transition-state theory on optB88-vdW//r2SCAN+rVV10 (no better than guessing on published processes) run on bare TiN(100) versus amorphous SiO2 with 4.1 OH per nm², initial uptake of bis(cyclopentadienyl)ruthenium after the inhibitor trimethoxy(propyl)silane (100 Pa; a full layer wherever it stays), precursor at 10 Pa (remark: r2SCAN+rVV10 missed its lab check on sticking probabilities; first steps on ideal surfaces, not a film's selectivity; one patch of a glass that a learned potential made; the slab has a lower form; this approach missed its lab check on selectivity; uptake on TiN(100) may be too high) finished: log10(rate on TiN(100) / rate on SiO2) at 150 °C = -7.6